DFT results

A sheet of Ti2Te2P in R-3m (1 layer) was studied in optB88-vdW, where its formation enthalpy equals -0.9 eV/atom.

Ge1 Si1 W1 in I4mm, no. 107 was studied in revPBE (remark: doubtful: it includes the strain energy of another functional's geometry), where its formation enthalpy equals -0.1 eV/atom.

Fe5Co2PtNi2 in P4mm was studied in SevenNet-0 (machine-learned potential), where its formation enthalpy equals -0.1 eV/atom.

Within DFT (PBEsol), Mg3 S4 Zn1 in Cmmm, no. 65 is found to have a formation enthalpy of -1.2 eV/atom.

Ge2BiSb3Te8 in Cm was studied in DFT (PBEsol) (remark: doubtful: it includes the strain energy of another functional's geometry), where its formation enthalpy equals -0.1 eV/atom.